Computed values

Formula, System, Functional, Remark, Lower limit of log10(uptake rate on TiN(100) / uptake rate on Al₂O₃) at 250 °C, Upper end of the estimated range of log10 of the TiN(100)-to-Al₂O₃ uptake rate ratio at 250 °C
adsorbate-free TiN(100) paired with non-crystalline Al₂O₃ bearing 7.2 OH per square nanometre, "initial uptake of MoO2Cl2 after the inhibitor ethanethiol (100 Pa; a full layer wherever it stays), p_precursor = 10 Pa", transition-state theory on optB88-vdW//r2SCAN+rVV10 (no better than guessing on published processes), "r2SCAN+rVV10 missed its lab check on sticking probabilities; first steps on ideal surfaces, not a film's selectivity; one patch of a glass that a learned potential made; the limits are for a further step that takes 1 s or no time; the slab has a lower form; this approach missed its lab check on selectivity; uptake on TiN(100) is rough", -0.2, 10.9